Calculated properties

Formula, Case, Method, Remark, Result
β-Si3N4(0001) surface with 6.0 NH2 and 6.0 NH groups per nm², "Si atom (in a molecule with no bond to the surface; bonded to 3 O and C) of intact adsorbed Si(nPr)(OMe)3, areal coverage of 0.67 per square nanometer", r2SCAN ΔSCF on r2SCAN+rVV10 geometries, "its lab check passed, but had no case like this", "Si 2p3/2 core-level binding energy (CLBE, from the surface's pre-adsorption vacuum level, aligned to one measured peak) 106.65 eV; Si 2p3/2 chemical shift referenced to the substrate's own Si 2p3/2 line 1.98 eV; initial-state contribution to the substrate-referenced silicon 2p3/2 binding-energy shift 1.10 eV; final-state (screening) contribution to the Si 2p3/2 binding energy shift from the substrate line 0.88 eV"
"Si(100)-(2×1) with two H atoms per dimer, one at each end", "surface Si atom (bonded to 3 Si, and to Cu of the adsorbate; 0.1 Å below the adsorbate-free surface's top heavy atom) beside the adsorbed product of the step Si-H* + Cu(acac)2 → Si-Cu(acac)* + Hacac, areal coverage of 0.85 per square nanometer", PBEsol ΔSCF on r2SCAN+rVV10 geometries, "its lab check passed, but had no case like this; the product may have lower forms", "Si 2p3/2 core-level binding energy (CLBE, from the surface's pre-adsorption vacuum level, aligned to one measured peak) 103.87 eV; Si 2p3/2 chemical shift referenced to the substrate's own Si 2p3/2 line -0.12 eV"